At the DD-r2SCAN level, tungsten at the hafnium position (WHf) in m-HfO2 (μ_tot(q = -2) = 2 μB, μ_tot(q = -3) = 1 μB, q = -2 in a metastable atomic configuration) (remark: one charge is never the lowest (negative U); the same atoms are lower as another defect; one vibration describes it poorly; from an extrapolated curve; such values missed their lab check) shows a Huang–Rhys factor S for relaxation in charge state -3 from the geometry of charge state -2 of 92.
At the TASK on r2SCAN geometries level, InGaZnO4 (R3m) with Ce on 25% of the In sites (3.1×10²¹ cm⁻³) (crystal with Ga and Zn in separate layers, periodic array of neutral dopants, at the undoped r2SCAN lattice, no spin-orbit coupling) (remark: not checked against measurements; dopant states pin the Fermi level, so the carrier count is an estimate) shows an E_F relative to the CB edge (undoped host, rigid bands, equal number of added electrons) of 0.662 eV and a rigid-band DOS at E_F of the host at the same n-type carrier concentration of 1.1e+21 per eV per cm³.
According to r2SCAN on HSE06 geometries, iron at the gallium position (FeGa) in β-Ga2O3 [#12] (charge +1, spin 2, on the Ga site with 6 O at a mean 2.00 Å, about C1 symmetry, nucleus: Ga with 4 O at 1.82 to 1.90 Å, 3.32 Å from the atom with the most spin) (remark: the ground state is unsure) has a ⁶⁹Ga quadrupolar coupling constant C_Q of 21.2 MHz and an integrated spin magnetization in the atom's Voronoi volume of 0.006 electrons.
According to r2SCAN+rVV10, CF2 on α-cristobalite SiO2(101) with 4.9 Si-CH3/nm² (0.61 intact molecules per nm²) (remark: not checked against measurements; at best metastable, as a reacted form is lower in r2SCAN+rVV10) has an E_ads (negative for stable adsorption) of -0.20 eV.